Computed values

We ran r²SCAN+rVV10 on rhombohedral Zr₃TaSe₈ [R3̄m] and found that its density is 5.98 g/cm³, its energy above competing phases is 37 meV/atom, its cohesive energy is 5.37 eV/atom and its states at Fermi level is 0.34 per eV per atom.
When triclinic Li₄BeF₆ [P1̄] is calculated with DFT-r2SCAN, the volume is 9.4 Å³ per atom.
We ran DFT-r2SCAN on the (211̄) surface plane of monoclinic Ag₂Au₂In [C2/m] and found that its surface energy is 0.79 J/m².
We ran r²SCAN+U+rVV10 on tetragonal Ga₂VO₄ [P4₁22] and found that its formation energy is -2.20 eV per atom.
When cubic NaSrNiH₆ [F4̄3m] is calculated with DFT-r2SCAN, the formation energy is -0.38 eV per atom.
When KGe3As3 [Pnma] is calculated with DD-r²SCANH with spin-orbit coupling, the excess of the least direct gap over the band gap by DD-r2SCANH is 0.13 eV.
We ran DFT-r2SCAN on tetragonal Y₂FeAl₄Ge₂ [I4/mmm] and found that its shear modulus is 65 GPa and its Young's modulus is 158 GPa.
When cubic Cs₂AgAlF₆ [Fm3̄m] is calculated with G₀W₀@r²SCAN (with r²SCAN's spin-orbit coupling added), the calculated least direct gap by G0W0 with spin-orbit coupling is 7.48 eV and the calculated excess of the least direct gap over the band gap by G0W0 with spin-orbit coupling is 0.00 eV.
When orthorhombic LiLa₄NiO₈ [Cmmm] is calculated with r²SCAN+U, the volume is 13.0 Å³ per atom.
When the (100) surface plane of tetragonal Ca₈As₅Br [I4̄] is calculated with DFT-r2SCAN, the surface energy is 0.67 J/m².
We ran PBEsol+DMFT at 600 K with J = 0.35 eV and a fixed double counting on tetragonal Cr₃GeN [P4̄2₁m] (j: 0.35, double counting: fixed, kelvin: 600) and found that its magnetic ions' share of the states at the poorer edge of the gap by DMFT, taken as 0 if there is no gap or a wide band sets it is 0.00 %.
When orthorhombic CrSCl [Pmmn] is calculated with r²SCAN+rVV10, the shear modulus is 29 GPa and the Young's modulus is 69 GPa.
In the lab, CaMoO4 (I41/a) shows a formation enthalpy of -372.3 kcal/mol (298 K). We ran r²SCAN+rVV10 on scheelite-type CaMoO₄ and found that its formation energy is -2.79 eV per atom.
We ran DFT-r2SCAN on trigonal BaSr₂MgSi₂O₈ [P3̄m1] and found that its density is 4.71 g/cm³, its energy above competing phases is -16 meV/atom and its cohesive energy is 6.08 eV/atom.
We ran PBEsol+DMFT at 600 K with a fixed double counting, paramagnetic on hexagonal CoNi₃ [P6₃/mmc] and found that its paramagnet's gap by DMFT is 0.0 eV, its mass enhancement by DMFT is 2.37, its electronic heat capacity coefficient γ by DMFT, per formula unit is 88.0 mJ/(mol K²), its largest instantaneous local moment along one axis by DMFT is 1.74 μB and its paramagnet's largest lasting local moment along one axis by DMFT is 1.24 μB.
We ran DFT-r2SCAN on rhombohedral ZnAlPS [R3m] and found that its volume is 20.4 Å³ per atom.
When the (100) surface plane of double perovskite Ba₂InSbO₆ is calculated with DFT-r2SCAN, the surface energy is 1.20 J/m².
We ran DFT-HSE06 on monoclinic BiInS₂ [P2₁/m] and found that its calculated band gap is 0.00 eV.
We ran DFT-r2SCAN on the (010) surface plane of triclinic AgSnF₆ [P1̄] and found that its surface energy is 0.19 J/m².
When orthorhombic W₃O₈ [Cmmm] is calculated with DFT-r2SCAN, the volume is 11.4 Å³ per atom.
We ran the relaxation of a second structure type (r²SCAN) on CdO [Fm-3m] and found that its calculated change of the functional's gap to the zinc-blende form is -0.04 eV and its change of volume to the zinc-blende form is 25.2 %.
When the (202̄1) surface plane of hexagonal RbNi₂In₉ [P6/mmm] (without spin polarization) is calculated with DFT-r2SCAN, the work function is 3.83 eV.
We ran DFT-r2SCAN on the (110) surface plane of tetragonal BaSr₂Ti₂O₇ [I4/mmm] and found that its surface energy is 1.06 J/m².
We ran DFT-r2SCAN on the (100) surface plane of orthorhombic Ba₂MnO₄ [Pnma] (remark: may be polar) and found that its surface energy is 0.70 J/m².